Calculated properties

When intermetallic VPd7 (I4/mmm) is calculated with PET-OMAD-S (machine-learned potential), the compression modulus is 195 GPa.